rhombohedral double perovskite Ba2BiSbO6 (10-14) covered by bixbyite dysprosium oxide (110) was studied in r2SCAN+rVV10 with HSE06 band edges (remark: 4f levels left out), where its barrier height for holes going from Dy2O3 to Ba2BiSbO6 equals -1.48 eV and its barrier height for electrons going from Ba2BiSbO6 to Dy2O3 equals 1.31 eV.
I4/mmm Ba2SnO4(001) on Pnma Sb2Se3(101) was studied in r2SCAN+rVV10 with HSE06 band edges, where its barrier height for holes going from Ba2SnO4 to Sb2Se3 equals 0.242 eV and its barrier height for electrons going from Sb2Se3 to Ba2SnO4 equals 3.32 eV.
Within r2SCAN+rVV10 with HSE06 band edges, rhombohedral aluminum carbide (0001) covered by monoclinic zinc metavanadate (10-1) is found to have a barrier height for holes going from ZnV2O6 to Al4C3 of -2.68 eV and a barrier height for electrons going from Al4C3 to ZnV2O6 of -1.24 eV.
tetragonal niobium dioxide (101) deposited on orthorhombic Si2CN4 (100) was studied in r2SCAN+rVV10, where its work of separation W_sep equals 1.46 J/m^2, its minimum interfacial distance equals 1.66 angstrom and its interfacial dipole equals -1.88 eV.